First-principles data

| Compound | Space group | System | Theory | Remark | Result |
|---|---|---|---|---|---|
| (111) face of germanium with one chlorine atom bonded to each outermost atom | - | recoil ejection of GeCl from the surface, T = 0 K, supercell area 1.25 nm², one trajectory following a 5.81 eV outward normal recoil of the whole GeCl species, with its Ge atom 2.16 Å deeper than the topmost atom and 3 Ge–Ge bonds to the surface | r2SCAN molecular dynamics | - | kinetic energy of the GeCl along the normal (at 16.56 fs) 5.13 eV; kinetic energy of the GeCl along the normal (at 34.95 fs) 3.57 eV; kinetic energy of the GeCl along the normal (at 56.76 fs) 2.37 eV; kinetic energy of the GeCl along the normal (at 82.99 fs) 1.85 eV; kinetic energy of the GeCl along the normal (at 114.25 fs) 1.50 eV; kinetic energy of the GeCl along the normal (at 145.51 fs) 1.22 eV |
| OH-terminated α-cristobalite SiO2(101) with 4.9 single Si-OH groups per nm² | - | band of the Si-O stretch of OH bonded to Si (mixed with the bend of OH bonded to Si; motion of the slab's own bonds; 5 modes per cell) at the reacting site before the step O-SiMe3* + Sn(NMe2)4 → O-Sn(NMe2)3* + SiMe3(NMe2) (earlier: SiMe3(NMe2) binds at O-H and loses NMe2 as HNMe2), supercell cross-section 1.6 nm² | rev-vdW-DF2 | - | mean length of the stretching bonds 1.644 Å |
| V_N–2H complex near the interface of Si3N4 on the polar GaN faces | - | interface 2, GaN (000-1) (N face)/amorphous Si3N4, d = 1.4 Å into the Si3N4 | r2SCAN | one site in one model; not checked against measurements | binding energy (positive if bound) relative to 2 separate atoms of interstitial H 1.8 Å into the amorphous Si3N4 (Fermi level at mid-gap of GaN) -1.90 eV; binding energy (positive if bound) relative to 2 separate atoms of interstitial H 1.8 Å into the amorphous Si3N4 (Fermi level at the CBM of GaN) -0.01 eV |
| gaseous Si(SiCl3) | - | name: (trichlorosilyl)silicon | G0W0@ωB97X-D3(BJ)//ωB97X-D3(BJ) | not checked against measurements | binding energy of occupied level 13 (counted from the highest, with levels of like energy grouped) 18.0 eV; binding energy of occupied level 14 (counted from the highest, with levels of like energy grouped) 18.1 eV; binding energy of occupied level 15 (counted from the highest, with levels of like energy grouped) 25.6 eV; binding energy of occupied level 16 (counted from the highest, with levels of like energy grouped) 26.5 eV |
| elemental tin | I41/amd, #141 | A5-type structure, uniaxial tensile stress along [110], all other stress components zero | PBEsol | - | true tensile stress (at 11.2% tensile strain) 4.01 GPa; true tensile stress (at 12.5% tensile strain) 3.78 GPa |
| zinc-blende GaSb | F-43m | Be on Ga's site next to a vacancy of Sb, in its lowest form at each charge | HSE06 | not checked against measurements | transition level above the valence band top at a hydrostatic volume change of -1.5% (+2/0) 0.003 eV; transition level above the valence band top at a hydrostatic volume change of +1.5% (+2/0) 0.213 eV; transition level above the valence band top at +2% biaxial strain in the (001) plane in the most favourable orientation (+2/0) 0.095 eV; transition level above the valence band top at +1% strain under uniaxial stress along [110] in the most favourable orientation (+2/0) 0.100 eV |
| Si(111) with singly terminated top-layer atoms (2.6 per nm² carrying F instead of Cl, any others keeping Cl) | - | recoil ejection of F from the surface, F knocked outward at 0° to the surface normal, starting 0.45 Å below the highest atom, 1 F-Si bond to the substrate, 1.15 nm² supercell at 0 K | r2SCAN molecular dynamics | this method missed its lab check on differences between elements' cohesive energies; from the kinematics of one elastic head-on hit from behind, so not a sputtering threshold | minimum He ion energy to give the threshold recoil 11.5 eV; minimum Ne ion energy to give the threshold recoil 6.62 eV; minimum Ar ion energy to give the threshold recoil 7.57 eV; minimum Kr ion energy to give the threshold recoil 11.0 eV; minimum Xe ion energy to give the threshold recoil 15.0 eV; minimum electron energy to give the threshold recoil 54.4 keV |
| wurtzite AlN | P63mc | Ge on Al's site next to a vacancy of N, net spin 1 μB at charge -1 and 0 μB at charge -2, in a metastable form at charge -2 | r2SCAN + one-dimensional multiphonon theory with HSE06 coupling | one charge is never the lowest (negative U); a lower electronic state was found; other routes probably dominate; depends on where the coupling is taken; such values missed their lab check badly, and real capture can be far faster | direct multiphonon capture cross-section at 300 K (electron capture at charge -1) 4.3e-21 cm² |
| a single Pt adatom at an A step (with a square microfacet) of Au(111) | - | - | transition-state theory on PBEsol with r2SCAN+rVV10's prefactor | the same calculation in r2SCAN+rVV10 missed its lab check on barriers | rate per path of hopping along the step's foot (25 °C) 0.031 s⁻¹; rate per path of hopping along the step's foot (100 °C) 20 s⁻¹; rate per path of hopping along the step's foot (250 °C) 32000 s⁻¹; rate per path of hopping along the step's foot (400 °C) 1.9e+06 s⁻¹ |
| amorphous 3:2:1 indium-gallium-zinc oxide | - | In atom (bonded to 6 O; 3.70 Å from the defect) at an O vacancy holding one H (charge +1; as H on metal; the missing O was bonded to 1 In, 1 Ga and 2 Zn; nearest metals Ga at 1.9 Å, Zn at 2.3 Å, In at 2.5 Å, Zn at 2.6 Å and Ga at 3.2 Å) | r2SCAN | such values missed their lab check, which had only other elements; a learned potential made the glass; includes a lasting rearrangement of the glass | quadrupole coupling C_Q of ¹¹⁵In 290 MHz; field-gradient asymmetry η 0.38 |
| the reaction HCOOH* → HCOO* + H* on Mo(321) precovered with 9.0 CO per nm² | - | 1.11 nm² cell | RPBE//rev-vdW-DF2 | the surface itself rearranges; the layer has a lower arrangement that the search missed; the search may have missed a lower arrangement of the layer | activation barrier from the adsorbed reactant 1.05 eV |
| amorphous Ga-Zn oxide (Ga:Zn = 5:1) | - | Zn atom (bonded to 4 O; 2.74 Å from the defect) at an O vacancy with one H 2.9 Å away (charge -1; as H on metal; the missing O was bonded to 3 Ga; the metals nearest to the vacant site are Ga at 1.5 Å, Ga at 1.6 Å, Ga at 2.1 Å, Ga at 3.1 Å and Ga at 3.5 Å) | LAK on r2SCAN geometries | such values missed their lab check; a learned potential made the glass; metals trap two of the electrons | quadrupole coupling C_Q of ⁶⁷Zn 21.7 MHz |
| zinc blende AlN with Ga on 16.7% of the cation sites and Gd on 16.7% of the cation sites | - | stress-free, one quasi-random Al32Ga8Gd8N48 cell | PBEsol | not checked against measurements | lattice constant a 4.543 Å |
| rutile titanium(IV) oxide | P42/mnm, #136 | fluorine–magnesium defect pair (F_O–Mg_Ti), charge 0, spin 1/2, about C1 symmetry, nucleus: O with 3 Ti at 1.93 to 2.00 Å, 2.71 Å from the atom with the most spin, mean of 2 alike | HSE06 | this charge is never the stable one | net p spin on the atom (in its PAW sphere) 0.018 electrons |
| amorphous In-Ga-Zn oxide (In:Ga:Zn = 2:1:1) | - | O atom (bonded to 1 In, 1 Ga and 1 Zn; 3.99 Å from the defect) at an O vacancy with one H 2.3 Å away (charge -1; as H on metal; the missing O was bonded to 1 In and 2 Ga; the metals nearest to the vacant site are Ga at 1.7 Å, In at 1.7 Å, Ga at 2.2 Å, Zn at 3.2 Å and In at 3.2 Å) | r2SCAN | not checked against measurements; a learned potential made the glass; it may ionize in a larger cell; metals trap two of the electrons, and in HSE06 such forms are almost never as stable as charge +1; without the cell's charged background, about 0.2 eV higher per unit of positive charge; with the core hole its sign may differ | initial-state O 1s binding-energy shift (relative to its element's mean in the defect-free film) -0.10 eV; initial-state O 1s binding-energy shift (relative to the same atom without the defect) -0.06 eV |
| the gas-phase dissociation MgH(NiPr2) → Mg(NiPr2) + H | - | - | ωB97M-V//ωB97X-D3(BJ) | not checked against measurements | bond dissociation energy at 0 K 3.15 eV |
| monoclinic zirconium(IV) oxide | P21/c, #14 | strontium–vacancy defect pair (Sr_Zr–V_O), charge +1, spin 1/2, on the O site with 3 Zr at a mean 2.09 Å, about C1 symmetry, nucleus: Zr with 7 O at 2.02 to 2.38 Å, 2.34 Å from the atom with the most spin | PBEsol on HSE06 geometries | this charge is never the stable one; the isotropic part lacks core polarization | axial ⁹¹Zr hyperfine coupling b (A∥ = a + 2b) -1.16 MHz |
| interstitial C near the interface between nitrided SiO2 and the polar faces of 4H-SiC | - | 1.8 Å into the amorphous SiO2 from interface 1, the Si face, (0001), of 4H-SiC against nitrided SiO2, bonded to 1 C + 1 H at charge +2, bonded to 1 C + 2 Si at charge -2 | TASK | one site in one model; the defect moves or rebonds away from this site; not converged with the cell's size; the same calculation in HSE06 missed its lab check | effective correlation energy U (charge -1) -0.11 eV |
| WO3(001) (monoclinic phase, bare surface) | - | etch step *OH + *OH → *O + H2O(g) (H2O forming from OH and a neighbouring OH; once the site has reacted with 2 HBr), 1.08 nm^2 surface supercell | RPBE//r2SCAN+rVV10 | not checked against measurements | desorption energy of the gaseous product 0.03 eV |
| alpha-Al2O3 | R-3c | Hf on Al's site next to interstitial O, charge +2, spin 1/2, about C1 symmetry, nucleus: O with 4 Al at 1.89 to 1.95 Å, 2.27 Å from the atom with the most spin | PBEsol on HSE06 geometries | - | isotropic ¹⁷O hyperfine coupling a -5.91 MHz; axial ¹⁷O hyperfine coupling b (A∥ = a + 2b) -10.1 MHz; quadrupole coupling eQVzz/h of ¹⁷O -2.27 MHz; net spin on the atom (in its Voronoi cell) 0.059 electrons |
| a-InGaO (In:Ga = 1:2) | - | Ga atom (neighbours O at 1.86, 1.91 and 1.96 Å; nearest metal In at 3.08 Å; 1.82 Å from the defect) with the most spin in its sphere at an O vacancy with one H 3.7 Å away (charge 0; as H on metal; the missing O was bonded to 3 Ga; the metals nearest to the vacant site are Ga at 1.8 Å, Ga at 1.9 Å, In at 2.7 Å, Ga at 2.9 Å and Ga at 3.8 Å) | LAK on r2SCAN geometries | not checked against measurements; a learned potential made the glass; the isotropic part lacks core polarization; this form is never the stable one in HSE06 | isotropic ⁶⁹Ga hyperfine coupling 2719 MHz; principal ⁶⁹Ga hyperfine value (smallest in size) 2650 MHz; principal ⁶⁹Ga hyperfine value (middle in size) 2651 MHz; principal ⁶⁹Ga hyperfine value (largest in size) 2855 MHz |
| Si40O70 model of amorphous SiOₓ with x = 1.75 | - | reaction Si-Si + H2 → Si-H + H-Si of one molecule with one Si-Si bond, attack on Si bonded to 3 O and 1 Si at one representative 2.35 Å bond, displacing Si bonded to 3 O and 1 Si at 105°, 112° and 116° to the breaking bond | PBE0-D3(BJ) on r2SCAN+rVV10 geometries | barely checked against measurements; the glass is a bond-switching model; other bonds change too; probably about 0.2 eV too low, to judge by coupled cluster on molecules | transition-state energy (relative to the free gas and the empty glass) 2.74 eV; activation barrier (from the molecule's lowest state beside the bond) 2.87 eV |
| amorphous 10:1:1 indium-gallium-zinc oxide | - | In atom (bonded to 6 O; 3.81 Å from the defect) at interstitial H (charge -1; as H on metal; nearest metals In at 1.8 Å, Ga at 2.3 Å, In at 2.9 Å, In at 2.9 Å and In at 3.7 Å) | r2SCAN | not checked against measurements; a learned potential made the glass; usually not the lowest form at this charge; without the cell's charged background, about 0.2 eV higher per unit of positive charge; with the core hole its sign may differ | initial-state In 1s binding-energy shift (relative to its element's mean in the defect-free film) -0.51 eV; initial-state In 1s binding-energy shift (relative to the same atom without the defect) -0.03 eV |
| ligand-exchange pathway from BH2Br + SiH4 to BH3 + SiH3Br in the gas phase | - | - | PW6B95-D3(BJ)//ωB97X-D3(BJ) | not checked against measurements | activation enthalpy at 298 K (from separated reactants, singlet path) 36.3 kJ/mol |
| one B atom on an unsupported monolayer of h-BN perforated by a six-atom, one-ring pore with 6 singly H-capped rim atoms | - | - | RPBE-D3(0) on r2SCAN+rVV10 geometries | barely checked against measurements; a lower state that displaces an atom of the sheet isn't counted | binding energy (at its deepest site, against the free atom, positive if bound) 1.13 eV; energy relative to an adatom on the pristine sheet (at its deepest site) -0.57 eV |
| (110)-oriented CuCl surface | - | ligand transfer Cl* + Hacnac → acnac* + HCl (acnac = 4-iminopent-2-en-2-olate), which hands acnac to a top Cu atom (originally bonded to 3 Cl), 1.60 nm^2 surface supercell | RPBE//r2SCAN+rVV10 | r2SCAN+rVV10 missed its lab check on barriers; a higher saddle may lie on the way; no saddle was found; other bonds change too; the product has a lower form; the whole slab distorted, so it may not be the real surface | overall barrier (largest rise from any state to a later one, desorption included) 1.73 eV |
| reaction SiH3N(CH3)2* → N(CH3)2* + SiH3* on Co/Si-terminated CoSi(100) precovered with 3.4 N(CH3)2 per nm² | - | cell cross-section 1.17 nm^2 | rev-vdW-DF2 | this method missed its lab check on clean surfaces' barriers; the layer rearranges into a higher form than its reference, and a lower one may exist; it may split as it lands; the barrier may be too high, as the path starts above the reactants' lowest state | activation barrier from the adsorbed reactant 1.45 eV |
| amorphous 2:3:1 indium-gallium-zinc oxide | - | O atom (bonded to 2 In, 1 Ga and 1 Zn; 2.96 Å from the defect) at interstitial H (charge +1; as a hydroxyl; nearest metals In at 2.5 Å, In at 2.6 Å, In at 2.8 Å, In at 2.9 Å and Ga at 3.1 Å) | HSE06 on r2SCAN geometries | such values missed their lab check; a learned potential made the glass | quadrupole coupling C_Q of ¹⁷O -1.39 MHz |
| a-InZnO (In:Zn = 2:1) | - | O atom (bonded to 3 In and 1 Zn; 2.69 Å from the defect) at an O vacancy with one H 2.8 Å away (charge -1; as H on metal; the missing O was bonded to 3 In; the metals nearest to the vacant site are In at 1.4 Å, Zn at 2.0 Å, Zn at 2.4 Å, In at 2.5 Å and Zn at 3.2 Å) | r2SCAN | such values missed their lab check; a learned potential made the glass; the structure isn't a minimum in HSE06; it may ionize in a larger cell; metals trap two of the electrons, and in HSE06 such forms are almost never as stable as charge +1; the sign means little, as η is near 1 | quadrupole coupling C_Q of ¹⁷O -2.98 MHz; field-gradient asymmetry η 0.98 |
| hydroxylated wurtzite ZnO(10-10), with 3.0 terminal OH, 3.0 bridging OH and 3.0 H2O per nm² of surface | - | Zn atom (in C2H5Zn; bonded to C, and to 2 O of the surface) of the adsorbed product of the step O-H* + ZnEt2 → O-ZnEt* + C2H6, surface coverage 0.75 nm⁻² | r2SCAN ΔSCF on r2SCAN+rVV10 geometries | its lab check passed, but had no case like this; the product may have lower forms | core-level Zn 2p3/2 binding-energy shift (relative to the substrate's own line) 1.01 eV; initial-state part of the Zn 2p3/2 shift (relative to the substrate's own line) 1.04 eV; final-state (screening) part of the Zn 2p3/2 shift (relative to the substrate's own line) -0.03 eV |
| indium gallium zinc oxide | P2/m, #10 | nitrogen–silicon defect pair (N_O–Si_Ga), cation-ordered structure, O site coordinated by 2 Ga + 2 Zn, average distance 2.03 Å, total magnetic moment 0 μB for q = +2 and 1 μB for q = +1, metastable configuration for q = +2 | r2SCAN | one charge would lose its carrier to a band; one vibration describes it poorly; from an extrapolated curve; such values missed their lab check | Huang Rhys factor (charge +2, from the geometry of charge +1) 9.8; Huang Rhys factor (charge +1, from the geometry of charge +2) 130 |
| amorphous In-Ga oxide (In:Ga = 1:5) | - | O atom (bonded to 1 In and 2 Ga; 3.97 Å from the defect) at an O vacancy (charge +2; the missing O was bonded to 3 Ga; nearest metals Ga at 1.9 Å, Ga at 2.2 Å, Ga at 2.8 Å, Ga at 3.0 Å and Ga at 3.3 Å) | LAK on r2SCAN geometries | such values missed their lab check; a learned potential made the glass; includes a lasting rearrangement of the glass | quadrupole coupling C_Q of ¹⁷O 5.09 MHz |